Computed values

When ScAlB2N4 [Pm] is calculated with DFT-PBEsol, the ⟨ε∞⟩ is 6.146 and the static refractive index n(0) averaged over directions is 2.479.

When Li6Cl4IBr [Cmmm] is calculated with DFT-PBEsol, the ⟨ε∞⟩ is 3.348 and the static refractive index n(0) averaged over directions is 1.830.

When Ti3SiO8 [P-4m2] is calculated with DFT-PBEsol, the ⟨ε∞⟩ is 2.929, the static refractive index n(0) averaged over directions is 1.711 and the birefringence (ne − no) is -0.003.

We ran DFT-PBE on ScIn2Al2GaN6 [Cm] and found that its ⟨ε∞⟩ is 6.295 and its static refractive index n(0) averaged over directions is 2.509.

We ran DFT-PBEsol on Ca2Cl3F [Pn-3m] and found that its ⟨ε∞⟩ is 3.022, its static refractive index n(0) averaged over directions is 1.738 and its birefringence (ne − no) is 0.000.

When MgCd3S2Se2 [Cm] is calculated with DFT-PBEsol (remark: doubtful), the ⟨ε∞⟩ is 6.400.

We ran DFT-PBEsol on ordered AgBr0.5Cl0.5 [P4/mmm] and found that its ⟨ε∞⟩ is 5.960 and its static refractive index n(0) averaged over directions is 2.441.

When rock-salt SrTe is calculated with DFT-PBE, the ⟨ε∞⟩ is 6.144, the static refractive index n(0) averaged over directions is 2.479 and the birefringence (ne − no) is 0.000. Experiment gives it a refractive index of 2.367 (at 656 nm).